First-principles data

Ba2SH2 [P-3m1] by LDA → CBM effective mass 0.67 m0
NiIr2W [P4/mmm] by RPA@r2SCAN → E_form -0.12 eV atom⁻¹
AuZn2 [C2/m] by r2SCAN → cell volume per atom 15.3 Å³/atom
Bi2Ba2O2S3 [C2/m] by r2SCAN0 → theoretical Eg 3.08 eV
Sc2N [P63mc] by r2SCAN → E_form -1.43 eV atom⁻¹
CuZr2Ge [P4/mmm] by HSEsol → density of states N(E) averaged over approximately EF ± 0.2 eV 0.557 states/eV per atom, mean Fermi speed 3.736 10⁵ m/s
AlCo [P213] by PBEsol+DMFT → largest screened d-shell local moment in the paramagnetic phase 0.212 μ_B, largest equal-time local magnetic moment of any d shell 1.350 μ_B
Ga6RhSr [P4/mmm] by WC → E_form -0.48 eV atom⁻¹